Simulation summary

Formula & Symmetry & System & Functional & Remark & Average inverse phonon lifetime due to defects at 0.5 THz [ns⁻¹] & Average inverse phonon lifetime due to defects at 1 THz [ns⁻¹] & Average inverse phonon lifetime due to defects at 1.5 THz [ns⁻¹] & Average inverse phonon lifetime due to defects at 2 THz [ns⁻¹] & Average inverse phonon lifetime due to defects at 3 THz [ns⁻¹] & Average inverse phonon lifetime due to defects at 4 THz [ns⁻¹] \\
\hline
ZnInGaO4 & R3m & vacancy on O's site, ordered model, (1 Zn + 3 In)-coordinated O site, charge +2, no free-carrier scattering, 1e20 defects/cm³ & HSE06 (partly with r²SCAN force constants) + T-matrix and Boltzmann transport & the same calculation in r2SCAN missed its lab check on dopants that give free carriers; the defect's scattering is probably a little low; the real, disordered material conducts heat much less well; a lower structure may have been missed; this charge state may not be the stable one & 0.030 & 0.51 & 3.1 & 11 & 53 & 67 \\